Task: estimate the r2SCAN+rVV10 result for Si0.57Ge0.29Ca0.14O1.86 glass (remark: a learned potential made the glass; this method failed its lab check; its conductivities tend to be low).
Answer: Allen-Feldman thermal conductivity at 300 K 0.727 W/(m K) and thermal diffusivity at 300 K 0.390 mm²/s

Q: What does r2SCAN+rVV10 give for Hf0.58Si0.29Ti0.13O2 glass (remark: a learned potential made the glass; this method failed its lab check; its conductivities tend to be low)?
A: The Allen-Feldman thermal conductivity at 300 K is 0.699 W/(m K) and the thermal diffusivity at 300 K is 0.305 mm²/s.

Q: What does r2SCAN+rVV10 give for Ga0.12As0.33Te0.24Se0.31 glass (remark: a learned potential made the glass; this method failed its lab check; its conductivities tend to be low)?
A: The Allen-Feldman thermal conductivity at 300 K is 0.145 W/(m K) and the thermal diffusivity at 300 K is 0.109 mm²/s.

Q: What does r2SCAN+rVV10 give for SiLaZrOxNy glass (Si:La:Zr = 50:39:11, O:N = 80:20) (remark: a learned potential made the glass; this method failed its lab check; its conductivities tend to be low)?
A: The Allen-Feldman thermal conductivity at 300 K is 0.652 W/(m K) and the thermal diffusivity at 300 K is 0.318 mm²/s.

Q: What does r2SCAN+rVV10 give for 64.6TiO₂-31.2HfO₂-4.2Ta₂O₅ glass (mol%) (remark: a learned potential made the glass; this method failed its lab check; its conductivities tend to be low)?
A: The Allen-Feldman thermal conductivity at 300 K is 0.936 W/(m K) and the thermal diffusivity at 300 K is 0.367 mm²/s.

Task: estimate the r2SCAN+rVV10 result for Nb0.35Al0.07Te0.58O2.14 glass (remark: a learned potential made the glass; this method failed its lab check; its conductivities tend to be low).
Answer: Allen-Feldman thermal conductivity at 300 K 0.589 W/(m K) and thermal diffusivity at 300 K 0.285 mm²/s

Q: What does r2SCAN+rVV10 give for Hf0.57Si0.35Mg0.08O1.92 glass (remark: a learned potential made the glass; this method failed its lab check; its conductivities tend to be low)?
A: The Allen-Feldman thermal conductivity at 300 K is 0.652 W/(m K) and the thermal diffusivity at 300 K is 0.291 mm²/s.

Q: What does r2SCAN+rVV10 give for amorphous C83H17 at 1.867 g/cm³ (remark: a learned potential made the glass; this method failed its lab check; its conductivities tend to be low)?
A: The Allen-Feldman thermal conductivity at 300 K is 1.29 W/(m K) and the thermal diffusivity at 300 K is 0.820 mm²/s.

Q: What does r2SCAN+rVV10 give for Al0.6Si0.22Ti0.18O1.7 glass (remark: a learned potential made the glass; this method failed its lab check; its conductivities tend to be low)?
A: The Allen-Feldman thermal conductivity at 300 K is 1.19 W/(m K) and the thermal diffusivity at 300 K is 0.522 mm²/s.

Q: What does r2SCAN+rVV10 give for Hf0.5Ta0.5O2.25 glass (remark: a learned potential made the glass; this method failed its lab check; its conductivities tend to be low)?
A: The Allen-Feldman thermal conductivity at 300 K is 0.779 W/(m K) and the thermal diffusivity at 300 K is 0.320 mm²/s.

Q: What does r2SCAN+rVV10 give for amorphous Ti73Bi27 oxide (remark: a learned potential made the glass; this method failed its lab check; its conductivities tend to be low)?
A: The Allen-Feldman thermal conductivity at 300 K is 0.906 W/(m K) and the thermal diffusivity at 300 K is 0.369 mm²/s.

Task: estimate the r2SCAN+rVV10 result for Sn–Te glass (10 at.% Sn and 90 at.% Te) (remark: a learned potential made the glass; this method failed its lab check; its conductivities tend to be low).
Answer: Allen-Feldman thermal conductivity at 300 K 0.149 W/(m K) and thermal diffusivity at 300 K 0.132 mm²/s

Q: What does r2SCAN+rVV10 give for amorphous C71H15Si14 at 2.812 g/cm³ (remark: a learned potential made the glass; the glass is under strong stress; this method failed its lab check; its conductivities tend to be low)?
A: The Allen-Feldman thermal conductivity at 300 K is 1.33 W/(m K) and the thermal diffusivity at 300 K is 0.626 mm²/s.

Task: estimate the r2SCAN+rVV10 result for Ge0.05Sb0.08Te0.37S0.5 glass (remark: a learned potential made the glass; this method failed its lab check; its conductivities tend to be low).
Answer: Allen-Feldman thermal conductivity at 300 K 0.147 W/(m K) and thermal diffusivity at 300 K 0.115 mm²/s

Q: What does r2SCAN+rVV10 give for Si0.72Zn0.28O1.72 glass (remark: a learned potential made the glass; this method failed its lab check; its conductivities tend to be low)?
A: The Allen-Feldman thermal conductivity at 300 K is 0.757 W/(m K) and the thermal diffusivity at 300 K is 0.411 mm²/s.

Q: What does r2SCAN+rVV10 give for Ta0.58Bi0.19Ti0.16Hf0.07O2.195 glass (remark: a learned potential made the glass; this method failed its lab check; its conductivities tend to be low)?
A: The Allen-Feldman thermal conductivity at 300 K is 0.684 W/(m K) and the thermal diffusivity at 300 K is 0.299 mm²/s.